DFT results

| Crystal | Symmetry | Theory | Result |
|---|---|---|---|
| ordered Sr0.5Ca0.5O | R-3m, #166 | HSE06 | theoretical min. direct gap 5.196 eV |
| AlIn2GaO6 | P-6m2 | r2SCAN | electron band mass 0.26 m_e |